Ge diffusion along the (11-21)[1-100] symmetric tilt grain boundary in hcp Ru | r2SCAN (remark: this method missed its lab check) | energy barrier for migration along [1-100] of the pair formed by Ge on a Ru site and a Ru vacancy: 1.50 eV | energy barrier for migration along [11-2-6] of the pair formed by Ge on a Ru site and a Ru vacancy: 1.55 eV
gas-phase ligand exchange between InH(CH3)2 and AlH3 to form InH2(CH3) and AlH2(CH3) | PW6B95-D3(BJ)//ωB97X-D3(BJ) (remark: not checked against measurements) | enthalpy change of the reaction at 298 K: -24.3 kJ mol⁻¹
wurtzite GaN [P63mc], Ca on Ga's site next to Sc on Ga's site, charge 0, spin 1/2, about C1 symmetry, nucleus: Ga with 4 N at 1.93 to 1.95 Å, 3.36 Å from the atom with the most spin | PBEsol on HSE06 geometries (remark: the isotropic part lacks core polarization) | A_iso(⁶⁹Ga): -14.6 MHz | Ga-69 dipolar hyperfine constant A_dip (A∥ = A_iso + 2A_dip): 0.54 MHz
N2O adsorbed on Mo(110) precovered with 1.1 PhMe per nm², 1.75 nm² surface supercell | r2SCAN+rVV10//rev-vdW-DF2 (remark: the same calculation in rev-vdW-DF2 missed its lab check on clean surfaces; an adsorbed state may be short-lived; it may split as it lands) | energy of adsorption (negative = exothermic): -2.59 eV